DFT results

[HSE06 on r²SCAN geometries] amorphous Ga2O3, Ga atom (neighbours O at 1.85, 1.87 and 1.87 Å; nearest metal Ga at 2.66 Å; 1.19 Å from the defect) with the most spin in its sphere at an O vacancy holding one H (charge 0; as H on metal; the missing O was bonded to 3 Ga; nearest metals Ga at 1.2 Å, Ga at 1.8 Å, Ga at 2.5 Å, Ga at 3.1 Å and Ga at 3.2 Å) (remark: a learned potential made the glass; this form is never the stable one in HSE06): s-orbital spin population in the atom's PAW sphere = 0.121 electrons, on-site p spin magnetisation within the PAW radius = 0.129 electrons, d-orbital spin population in the atom's PAW sphere = 0.011 electrons
[DFT-r2SCAN] amorphous In-Ga-Zn oxide (In:Ga:Zn = 3:2:1), In atom (neighbours O at 2.01, 2.13, 2.19 and 2.22 Å; nearest metal Ga at 2.86 Å; 1.91 Å from the defect) with the most spin in its sphere at an O vacancy (charge +1; the missing O was bonded to 3 In and 1 Ga; nearest metals In at 1.9 Å, In at 2.3 Å, In at 2.5 Å, Ga at 2.8 Å and In at 3.8 Å) (remark: a learned potential made the glass; it may ionize in a larger cell; this form is never the stable one in HSE06): s-orbital spin population in the atom's PAW sphere = 0.073 electrons, on-site p spin magnetisation within the PAW radius = 0.052 electrons, d-orbital spin population in the atom's PAW sphere = 0.008 electrons
[DFT-r2SCAN] amorphous 3:1:1 indium-gallium-zinc oxide, Ga atom (neighbours O at 1.83, 1.83, 1.91 and 1.92 Å; H at 1.95 Å; nearest metal Ga at 3.04 Å; 1.95 Å from the defect) at interstitial H (charge 0; as H on metal; nearest metals In at 1.9 Å, Ga at 2.0 Å, Zn at 2.4 Å, In at 3.5 Å and Zn at 3.6 Å) (remark: a learned potential made the glass; the structure isn't a minimum in HSE06; this form is never the stable one in HSE06): s-orbital spin population in the atom's PAW sphere = -0.008 electrons, on-site p spin magnetisation within the PAW radius = 0.000 electrons, d-orbital spin population in the atom's PAW sphere = 0.017 electrons
[HSE06 on r²SCAN geometries] a-InGaZnO4 (cooling rate 270 K/ps), In atom (neighbours O at 2.13, 2.14, 2.14, 2.15, 2.39 and 2.57 Å; nearest metal Ga at 3.00 Å; 4.71 Å from the defect) at an O vacancy (charge +1; the missing O was bonded to 1 Ga and 2 Zn; nearest metals Ga at 1.6 Å, Zn at 2.0 Å, Zn at 2.4 Å, Ga at 2.7 Å and Ga at 2.7 Å) (remark: a learned potential made the glass; this form is never the stable one in HSE06): s-orbital spin population in the atom's PAW sphere = 0.002 electrons, on-site p spin magnetisation within the PAW radius = 0.001 electrons, d-orbital spin population in the atom's PAW sphere = 0.000 electrons
[DFT-r2SCAN] amorphous 1:3:6 indium-gallium-zinc oxide, Ga atom (neighbours O at 1.85, 1.88, 1.92, 1.98 and 2.04 Å; nearest metal Zn at 2.78 Å; 4.06 Å from the defect) at an O vacancy (charge +1; the missing O was bonded to 2 Ga and 1 Zn; nearest metals Ga at 1.7 Å, Ga at 1.8 Å, Zn at 2.6 Å, Zn at 3.2 Å and Ga at 3.3 Å) (remark: a learned potential made the glass; this form is never the stable one in HSE06): s-orbital spin population in the atom's PAW sphere = -0.001 electrons, on-site p spin magnetisation within the PAW radius = -0.001 electrons, d-orbital spin population in the atom's PAW sphere = 0.000 electrons
[HSE06 on r²SCAN geometries] amorphous GaZnO_x (Ga/Zn = 1/2), Zn atom (neighbours O at 1.95, 2.01, 2.06, 2.09 and 2.30 Å; nearest metal Zn at 2.81 Å; 7.2 Å from the defect) at an O vacancy holding one H (charge 0; as H on metal; the missing O was bonded to 4 Zn; nearest metals Zn at 1.7 Å, Zn at 2.0 Å, Zn at 2.3 Å, Zn at 2.7 Å and Zn at 3.2 Å) (remark: a learned potential made the glass; it may ionize in a larger cell; this form is never the stable one in HSE06): s-orbital spin population in the atom's PAW sphere = 0.003 electrons, on-site p spin magnetisation within the PAW radius = 0.002 electrons, d-orbital spin population in the atom's PAW sphere = 0.001 electrons
[DFT-r2SCAN] amorphous In-Ga-Zn oxide (In:Ga:Zn = 1:4:1), Ga atom (neighbours O at 1.89, 1.90 and 1.90 Å; H at 1.88 Å; nearest metal Zn at 3.00 Å; 1.66 Å from the defect) with the most spin in its sphere at an O vacancy holding one H (charge 0; as H on metal; the missing O was bonded to 2 Ga and 1 Zn; nearest metals Ga at 1.7 Å, Ga at 2.0 Å, Zn at 2.2 Å, Ga at 3.3 Å and Ga at 3.3 Å) (remark: a learned potential made the glass; it may ionize in a larger cell; this form is never the stable one in HSE06): s-orbital spin population in the atom's PAW sphere = 0.124 electrons, on-site p spin magnetisation within the PAW radius = 0.071 electrons, d-orbital spin population in the atom's PAW sphere = 0.004 electrons
[DFT-r2SCAN] amorphous In-Ga-Zn oxide (In:Ga:Zn = 5:1:6), H atom (neighbours Zn at 1.60 Å (which has 3 O), Zn at 1.69 Å (4 O); nearest O at 2.27 and 2.57 Å) at an O vacancy holding one H (charge 0; as H on metal; the missing O was bonded to 2 In and 2 Zn; nearest metals In at 1.8 Å, In at 2.0 Å, In at 2.5 Å, Zn at 2.5 Å and Zn at 2.8 Å) (remark: a learned potential made the glass; it may ionize in a larger cell; this form is never the stable one in HSE06): s-orbital spin population in the atom's PAW sphere = 0.018 electrons
[DFT-r2SCAN] amorphous 1:2:1 indium-gallium-zinc oxide, In atom (neighbours O at 2.08, 2.14, 2.19, 2.21 and 2.35 Å; nearest metal Ga at 2.98 Å; 2.35 Å from the defect) at an O vacancy (charge +1; the missing O was bonded to 1 In, 2 Ga and 1 Zn; nearest metals Ga at 1.9 Å, Zn at 2.0 Å, In at 2.3 Å, Ga at 2.5 Å and Ga at 3.1 Å) (remark: a learned potential made the glass; this form is never the stable one in HSE06): s-orbital spin population in the atom's PAW sphere = 0.015 electrons, on-site p spin magnetisation within the PAW radius = 0.012 electrons, d-orbital spin population in the atom's PAW sphere = 0.004 electrons
[DFT-r2SCAN] amorphous 2:3:1 indium-gallium-zinc oxide, O atom (neighbours Ga at 2.05 Å (which has 5 O), In at 2.14 Å (5 O), In at 2.16 Å (6 O), In at 2.25 Å (4 O); 5.12 Å from the defect) at an O vacancy holding one H (charge 0; as H on metal; the missing O was bonded to 1 In and 2 Ga; nearest metals In at 2.0 Å, Zn at 2.2 Å, In at 3.1 Å, Ga at 3.2 Å and Ga at 3.2 Å) (remark: a learned potential made the glass; this form is never the stable one in HSE06): s-orbital spin population in the atom's PAW sphere = 0.008 electrons, on-site p spin magnetisation within the PAW radius = 0.060 electrons
[LAK on r²SCAN geometries] amorphous 2:1:2 indium-gallium-zinc oxide, Ga atom (neighbours O at 1.85, 1.85 and 1.87 Å; nearest metal Zn at 2.89 Å; 1.87 Å from the defect) with the most spin in its sphere at an O vacancy (charge +1; the missing O was bonded to 1 In, 1 Ga and 1 Zn; nearest metals Ga at 1.9 Å, Zn at 2.1 Å, Zn at 2.6 Å, In at 3.0 Å and Ga at 3.7 Å) (remark: a learned potential made the glass; this form is never the stable one in HSE06): s-orbital spin population in the atom's PAW sphere = 0.085 electrons, on-site p spin magnetisation within the PAW radius = 0.102 electrons, d-orbital spin population in the atom's PAW sphere = 0.008 electrons
[LAK on r²SCAN geometries] amorphous InZnO_x (In/Zn = 1/3), O atom (neighbours Zn at 1.96 Å (which has 4 O), Zn at 2.01 Å (4 O), Zn at 2.12 Å (5 O), In at 2.21 Å (6 O); H at 2.19 Å; 2.19 Å from the defect) at interstitial H (charge 0; as H on metal; nearest metals Zn at 1.9 Å, Zn at 2.2 Å, Zn at 2.7 Å, Zn at 2.7 Å and Zn at 2.9 Å) (remark: a learned potential made the glass; this form is never the stable one in HSE06): s-orbital spin population in the atom's PAW sphere = 0.008 electrons, on-site p spin magnetisation within the PAW radius = 0.146 electrons
[DFT-r2SCAN] amorphous In-Ga-Zn oxide (In:Ga:Zn = 1:1:2), Zn atom (neighbours O at 1.92, 1.99, 2.06 and 2.11 Å; H at 1.67 Å; nearest metal Zn at 2.82 Å; 1.67 Å from the defect) at interstitial H (charge 0; as H on metal; nearest metals Zn at 1.7 Å, Zn at 1.7 Å, Ga at 2.7 Å, Zn at 3.1 Å and In at 3.2 Å) (remark: a learned potential made the glass; the structure isn't a minimum in HSE06; this form is never the stable one in HSE06): s-orbital spin population in the atom's PAW sphere = -0.011 electrons, on-site p spin magnetisation within the PAW radius = 0.004 electrons, d-orbital spin population in the atom's PAW sphere = 0.086 electrons
[LAK on r²SCAN geometries] amorphous InGaO_x (In/Ga = 1/2), In atom (neighbours O at 2.08, 2.14, 2.17, 2.17 and 2.23 Å; nearest metal Ga at 3.14 Å; 4.77 Å from the defect) at an O vacancy holding one H (charge 0; as H on metal; the missing O was bonded to 2 Ga; nearest metals Ga at 1.6 Å, Ga at 1.9 Å, Ga at 2.6 Å, In at 3.2 Å and Ga at 3.5 Å) (remark: a learned potential made the glass; it may ionize in a larger cell; this form is never the stable one in HSE06): s-orbital spin population in the atom's PAW sphere = 0.003 electrons, on-site p spin magnetisation within the PAW radius = 0.001 electrons, d-orbital spin population in the atom's PAW sphere = 0.000 electrons
[LAK on r²SCAN geometries] amorphous InGaO_x (In/Ga = 1/1), In atom (neighbours O at 2.04, 2.06, 2.13, 2.18 and 2.27 Å; nearest metal Ga at 3.01 Å; 5.11 Å from the defect) at an O vacancy (charge +1; the missing O was bonded to 2 In and 1 Ga; nearest metals In at 2.0 Å, Ga at 3.1 Å, In at 3.1 Å, Ga at 3.2 Å and Ga at 3.2 Å) (remark: a learned potential made the glass; this form is never the stable one in HSE06): s-orbital spin population in the atom's PAW sphere = 0.004 electrons, on-site p spin magnetisation within the PAW radius = 0.002 electrons, d-orbital spin population in the atom's PAW sphere = 0.001 electrons
[HSE06 on r²SCAN geometries] amorphous In-Zn oxide (In:Zn = 5:1), O atom (neighbours Zn at 1.98 Å (which has 4 O), In at 2.11 Å (4 O), In at 2.19 Å (4 O), In at 2.31 Å (6 O); 2.42 Å from the defect) at an O vacancy (charge +1; the missing O was bonded to 3 In; nearest metals In at 2.0 Å, In at 2.0 Å, In at 2.3 Å, Zn at 3.4 Å and Zn at 3.5 Å) (remark: a learned potential made the glass; it may ionize in a larger cell; this form is never the stable one in HSE06): s-orbital spin population in the atom's PAW sphere = 0.013 electrons, on-site p spin magnetisation within the PAW radius = 0.061 electrons
[LAK on r²SCAN geometries] amorphous GaZnO_x (Ga/Zn = 5/1), Zn atom (neighbours O at 1.99, 2.03, 2.21 and 2.42 Å; H at 1.82 Å; nearest metal Ga at 3.00 Å; 1.82 Å from the defect) at an O vacancy holding one H (charge 0; as H on metal; the missing O was bonded to 2 Ga and 1 Zn; nearest metals Ga at 1.9 Å, Ga at 2.0 Å, Zn at 2.3 Å, Ga at 3.2 Å and Ga at 3.3 Å) (remark: a learned potential made the glass; it may ionize in a larger cell; this form is never the stable one in HSE06): s-orbital spin population in the atom's PAW sphere = 0.005 electrons, on-site p spin magnetisation within the PAW radius = 0.006 electrons, d-orbital spin population in the atom's PAW sphere = 0.003 electrons
[DFT-r2SCAN] amorphous 1:1:4 indium-gallium-zinc oxide, H atom (neighbours Zn at 1.76 Å (which has 4 O), Zn at 1.88 Å (5 O); nearest O at 2.26 and 2.57 Å) at interstitial H (charge 0; as H on metal; nearest metals Zn at 1.8 Å, Zn at 1.9 Å, Zn at 2.9 Å, Zn at 2.9 Å and Ga at 3.2 Å) (remark: a learned potential made the glass; this form is never the stable one in HSE06): s-orbital spin population in the atom's PAW sphere = 0.209 electrons
[HSE06 on r²SCAN geometries] amorphous In-Ga-Zn oxide (In:Ga:Zn = 1:3:2), In atom (neighbours O at 2.12, 2.12, 2.15, 2.18 and 2.20 Å; nearest metal Ga at 2.97 Å; 3.4 Å from the defect) at an O vacancy holding two H (charge +1; as two H on metals; the missing O was bonded to 1 In, 1 Ga and 2 Zn; nearest metals Ga at 1.7 Å, Zn at 1.9 Å, Zn at 2.3 Å, In at 2.8 Å and Zn at 3.5 Å) (remark: a learned potential made the glass; this form is never the stable one in HSE06): s-orbital spin population in the atom's PAW sphere = 0.000 electrons, on-site p spin magnetisation within the PAW radius = 0.001 electrons, d-orbital spin population in the atom's PAW sphere = 0.001 electrons
[DFT-r2SCAN] amorphous 4:1:1 indium-gallium-zinc oxide, In atom (neighbours O at 2.06, 2.08, 2.12, 2.27 and 2.50 Å; nearest metal In at 3.19 Å; 2.26 Å from the defect) at an O vacancy (charge +1; the missing O was bonded to 3 In and 1 Zn; nearest metals In at 2.0 Å, In at 2.3 Å, Zn at 2.4 Å, In at 2.4 Å and Zn at 3.2 Å) (remark: a learned potential made the glass; it may ionize in a larger cell; this form is never the stable one in HSE06): s-orbital spin population in the atom's PAW sphere = 0.013 electrons, on-site p spin magnetisation within the PAW radius = 0.005 electrons, d-orbital spin population in the atom's PAW sphere = 0.004 electrons
[HSE06 on r²SCAN geometries] amorphous InGaO_x (In/Ga = 1/5), H atom (neighbours Ga at 2.18 Å (which has 4 O); nearest O at 2.46 and 2.51 Å) with the most spin in its sphere at interstitial H (charge 0; as H on metal; nearest metals Ga at 2.2 Å, Ga at 2.9 Å, In at 3.1 Å, Ga at 3.3 Å and Ga at 3.3 Å) (remark: a learned potential made the glass; the structure isn't a minimum in HSE06; this form is never the stable one in HSE06): s-orbital spin population in the atom's PAW sphere = 0.357 electrons
[DFT-r2SCAN] amorphous InZnO_x (In/Zn = 1/2), H atom (neighbours Zn at 1.77 Å (which has 4 O), Zn at 1.81 Å (5 O), Zn at 1.94 Å (4 O); nearest O at 2.25 and 2.30 Å) with the most spin in its sphere at interstitial H (charge 0; as H on metal; nearest metals Zn at 1.8 Å, Zn at 1.8 Å, Zn at 1.9 Å, Zn at 2.8 Å and In at 3.2 Å) (remark: a learned potential made the glass; this form is never the stable one in HSE06): s-orbital spin population in the atom's PAW sphere = 0.187 electrons
[LAK on r²SCAN geometries] amorphous 5:1:3 indium-gallium-zinc oxide, In atom (neighbours O at 2.05, 2.13, 2.20, 2.21 and 2.37 Å; H at 2.20 Å; nearest metal In at 3.09 Å; 2.2 Å from the defect) at interstitial H (charge 0; as H on metal; nearest metals Zn at 1.7 Å, In at 2.2 Å, Zn at 2.6 Å, Ga at 3.0 Å and Ga at 3.2 Å) (remark: a learned potential made the glass; the structure isn't a minimum in HSE06; this form is never the stable one in HSE06): s-orbital spin population in the atom's PAW sphere = -0.004 electrons, on-site p spin magnetisation within the PAW radius = 0.002 electrons, d-orbital spin population in the atom's PAW sphere = 0.007 electrons
[DFT-r2SCAN] amorphous GaZnO_x (Ga/Zn = 1/1), Zn atom (neighbours O at 1.94, 1.95 and 1.96 Å; nearest metal Ga at 2.71 Å; 2.39 Å from the defect) at an O vacancy holding two H (charge +1; as H2; the missing O was bonded to 2 Ga and 2 Zn; nearest metals Ga at 1.9 Å, Zn at 2.4 Å, Zn at 3.0 Å, Zn at 3.0 Å and Ga at 3.1 Å) (remark: a learned potential made the glass; this form is never the stable one in HSE06): s-orbital spin population in the atom's PAW sphere = 0.027 electrons, on-site p spin magnetisation within the PAW radius = 0.024 electrons, d-orbital spin population in the atom's PAW sphere = 0.014 electrons
[DFT-r2SCAN] amorphous InZnO_x (In/Zn = 2/1), O atom (neighbours Zn at 1.86 Å (which has 4 O), Zn at 1.95 Å (4 O), In at 2.19 Å (6 O); 2.4 Å from the defect) at interstitial H (charge 0; as H on metal; nearest metals Zn at 1.7 Å, In at 2.1 Å, Zn at 3.0 Å, Zn at 3.3 Å and In at 3.4 Å) (remark: a learned potential made the glass; the structure isn't a minimum in HSE06; this form is never the stable one in HSE06): s-orbital spin population in the atom's PAW sphere = 0.005 electrons, on-site p spin magnetisation within the PAW radius = 0.152 electrons
[LAK on r²SCAN geometries] amorphous In2O3, In atom (neighbours O at 2.05, 2.13, 2.13, 2.28 and 2.28 Å; nearest metal In at 3.21 Å; 5.41 Å from the defect) at an O vacancy (charge +1; the missing O was bonded to 3 In; nearest metals In at 1.9 Å, In at 2.0 Å, In at 2.9 Å, In at 3.6 Å and In at 3.7 Å) (remark: a learned potential made the glass; it may ionize in a larger cell; this form is never the stable one in HSE06): s-orbital spin population in the atom's PAW sphere = 0.002 electrons, on-site p spin magnetisation within the PAW radius = 0.001 electrons, d-orbital spin population in the atom's PAW sphere = 0.000 electrons
[DFT-r2SCAN] amorphous 2:1:1 indium-gallium-zinc oxide, In atom (neighbours O at 2.07, 2.11, 2.12, 2.18 and 2.19 Å; nearest metal In at 3.08 Å; 4.95 Å from the defect) at an O vacancy (charge +1; the missing O was bonded to 2 In and 2 Zn; nearest metals Zn at 2.2 Å, In at 2.2 Å, In at 2.3 Å, Zn at 2.5 Å and Zn at 3.5 Å) (remark: a learned potential made the glass; it may ionize in a larger cell; this form is never the stable one in HSE06): s-orbital spin population in the atom's PAW sphere = 0.003 electrons, on-site p spin magnetisation within the PAW radius = 0.001 electrons, d-orbital spin population in the atom's PAW sphere = 0.000 electrons